Computed values

[PBE] Si2GeSn (P3m1, trigonal), at a pressure of 2 GPa: lowest zone-centre optic mode frequency (negative when imaginary) = 51.60 cm⁻¹
[MACE-MPA-0 (machine-learned potential)] NiCuAl (I-4m2, tetragonal): lowest zone-centre optic mode frequency (negative when imaginary) = 175.4 cm⁻¹